First-principles data

1. Ca2MoO8Se in I-4: PBE0 (remark: doubtful: it includes the strain energy of another functional's geometry) E_mix (ref. CaMoO4 and CaSeO4, both I41/a) -2.051 meV per atom